Crystal  Space group  System  Method  Result
ThNi5H6  P3m1  -  r2SCAN  theoretical density 8.83 g/cm³; energy relative to competing phases 55 meV atom⁻¹; cohesive energy 3.85 eV atom⁻¹; density of states at the Fermi level 0.26 per eV per atom
h-ditungsten trinitride  -  spin-unpolarized  r2SCAN  theoretical density 12.17 g/cm³; cohesive energy 6.25 eV atom⁻¹; density of states at the Fermi level 0.347 per eV per atom
CoPd2F9  C2  -  r2SCAN+U  theoretical density 4.90 g/cm³; energy relative to competing phases 38 meV atom⁻¹
PbBeO3  R-3c  -  r2SCAN  theoretical density 7.75 g/cm³; energy relative to competing phases 97 meV atom⁻¹; cohesive energy 4.70 eV atom⁻¹
Rb2MnCl5  P4/mmm  -  r2SCAN  theoretical density 2.74 g/cm³; energy relative to competing phases 1 meV atom⁻¹; cohesive energy 3.27 eV atom⁻¹
Cu2ZnB2S5  C2221  -  PBE  theoretical density 4.05 g/cm³; energy relative to competing phases 22 meV atom⁻¹; cohesive energy 4.02 eV atom⁻¹
GdAuAs2  Cmce  -  r2SCAN  theoretical density 10.05 g/cm³; energy relative to competing phases 72 meV atom⁻¹; cohesive energy 4.12 eV atom⁻¹; density of states at the Fermi level 0.16 per eV per atom
RbAuBr3  C2/m  -  r2SCAN+rVV10  theoretical density 5.33 g/cm³; energy relative to competing phases -6 meV atom⁻¹; cohesive energy 2.78 eV atom⁻¹